Computed values

## rhombohedral V4Re3 (R-3m)
AM05 results
density of states within about 0.2 eV of the Fermi level: 0.477 states/eV per atom

## Cr2MoCo5 (Cmmm)
AM05 results
density of states within about 0.2 eV of the Fermi level: 1.224 states/eV per atom

## triclinic RhCoNi2Pt2 (P1), constrained to the RhCoNi2Ag2 lattice
r²SCAN results
remark: doubtful: it relaxed to a cell whose proportions differ from the given one's by over 8%
density of states within about 0.2 eV of the Fermi level: 0.924 states/eV per atom
spin polarisation near the Fermi level: -62.40 %
largest spin moment on one atom: 2.227 μB

## rhombohedral Ag3Au3Sn2 (R3m)
DFT-LDA results
density of states within about 0.2 eV of the Fermi level: 0.223 states/eV per atom